DFT results

| crystal | symmetry | theory | average interband ε₂ between 800 and 2500 nm |
|---|---|---|---|
| La$_3$Pt$_2$Zn$_2$Si$_4$ | Immm | r²SCAN | 27 |
| ZrRhSi | P2$_1$/m | r²SCAN | 27 |
| Ba$_2$Au$_3$InSb$_4$ | P$\bar{4}$m2 | r²SCAN+rVV10 | 17 |
| SrNi$_4$In$_6$ | I$\bar{4}$2m | r²SCAN | 29 |
| W$_3$Al$_4$Ge$_2$ | C2 | r²SCAN | 18 |
| Hf2Ni2Sb | P4/mbm | r²SCAN | 40 |
| TiRh$_5$As | P4/mmm | r²SCAN | 39 |
| Ba2AgSe3 | Cmcm | r²SCAN+rVV10 | 8.7 |
| CaIrPt | Imma | r²SCAN | 49 |
| FeNi$_2$Au | Pmmm | r²SCAN | 35 |
| CrRh$_2$Ir$_5$ | I4/mmm | r²SCAN | 73 |
| LaNiP | P6$_3$/mmc | r²SCAN | 18 |
| Y$_3$IrGe$_3$ | C2/m | r²SCAN | 27 |
| Ti2V3B6 | Cmmm | r²SCAN | 39 |
| Rh$_2$GeBi | Pmc2$_1$ | r²SCAN | 26 |
| CaMg$_2$Ag$_2$Sn$_2$ | R$\bar{3}$m | r²SCAN | 7.9 |